First-principles data

r2SCAN+rVV10 run on tetragonal Cl5 F1 Ge1 Rb2 (space group I4mm) finished: Ge NQCC (absolute value) = 15.2 MHz, highest pure quadrupole resonance frequency of germanium = 2.54 MHz, electric field gradient Vzz at F = 15.4 ×10²¹ V/m², (Vxx − Vyy)/Vzz at the F site = 0.00
r2SCAN run on triclinic Au2 Mg13 (space group P-1) finished: free-carrier plasma frequency = 5.48 eV, Fermi-surface rms average of vF = 8.34 ×10⁵ m/s, bulk resistivity × electron mean free path = 14.6 ×10⁻¹⁶ Ω m², lowest Drude plasma frequency = 4.80 eV, maximum plasma frequency = 6.01 eV, product of bulk resistivity and mean free path (ρ0λ) along the optimal axis = 12.4 ×10⁻¹⁶ Ω m²
r2SCAN+U run on tetragonal F6 Fe1 Na2 (space group I4/mmm) finished: conduction-band effective mass parallel to the ab plane = 1.5 m_e, effective mass of electrons along the crystallographic c axis = 1.2 m_e
r2SCAN run on Ag3InF7 (space group Cm) finished: electric field gradient Vzz at In = 3.76 ×10²¹ V/m², (Vxx − Vyy)/Vzz at the In site = 0.91, In NQCC (absolute value) = 70.2 MHz, highest pure quadrupole resonance frequency of indium = 10.9 MHz
r2SCAN run on rhombohedral Ni1 Ru2 Sc4 Zn1 (space group R-3m) finished: volume-normalized absorption cross section of a small nanosphere in water (400–700 nm) = 17 μm²/μm³, volume-normalized absorption cross section of a small nanosphere in water (700–1350 nm) = 6.1 μm²/μm³
r2SCAN run on monoclinic Bi1 Ga1 Sr4 (space group C2/c) finished: spin contribution to the total magnetic moment with SOC = 0.93 μB per formula unit
r2SCAN run on rhombohedral Br3 Ge1 Li1 (space group R3c) finished: bandgap (r2SCAN, SOC not included) = 3.02 eV
r2SCAN run on monoclinic Ag2 Al1 Au1 (space group C2/m) finished: average partial charge on silver by Bader partitioning = -0.23 e, average partial charge on gold by Bader partitioning = -1.04 e, average partial charge on aluminum by Bader partitioning = 1.50 e
r2SCAN run on hexagonal Al5 Ba5 Sb1 (space group P-6m2), 121Sb Mössbauer effect finished: Sb IS vs. InSb = 0.83 mm/s, e²qQ for Sb = 0.64 mm/s, electric field gradient Vzz at Sb = -1.47 ×10²¹ V/m², (Vxx − Vyy)/Vzz at the Sb site = 0.00
r2SCAN run on tetragonal Au2 Ho1 (space group I4/mmm) finished: average partial charge on holmium by Bader partitioning = 1.72 e, average partial charge on gold by Bader partitioning = -0.86 e
r2SCAN+rVV10 run on orthorhombic Ca1 Cu1 Sr1 Te3 (space group Cmcm) finished: volume = 29.8 Å3/atom
r2SCAN run on tetragonal C5 Nb1 Zr4 (space group I4/mmm) finished: bare Drude plasma energy = 4.35 eV, unscreened plasma energy (minimum over polarisation directions) = 4.26 eV, ħω of the lowest plasmon = 16.41 eV, solar-weighted absorptance of an optically thick sample = 53 %, light transmittance τv of a 10 nm layer = 30 %, spectral width of the hyperbolic regime = 0.00 eV